Simulation summary

At the r2SCAN+rVV10 level, V_O at the 180° (010) DW in polar o-phase Hf0.5Zr0.5O2 (Pca2_1) (with the tetragonal pattern reversed and the polar layers in register, which is locally Pbca, cations ordered in planes that alternate along c, at +1% biaxial strain across the polar axis, charge 0, defect at (0.25, 0.75, 0.25) of the non-polar parent's cell, 3-fold O site, one defect per 53 Å² of wall, wall moving with oxygen crossing the cation plane) (remark: not checked against measurements) shows an activation energy of the single wall step that crosses the defect, taken in the easier direction of 0.721 eV, an activation energy for the domain wall to step through the defect (harder direction) of 0.780 eV, an Ea for domain-wall motion past the defect (overall, easy direction) of 0.820 eV, an overall activation energy for the domain wall to cross the defect, harder direction of 0.833 eV and a DW migration barrier, defect-free, same wall area of 0.780 eV.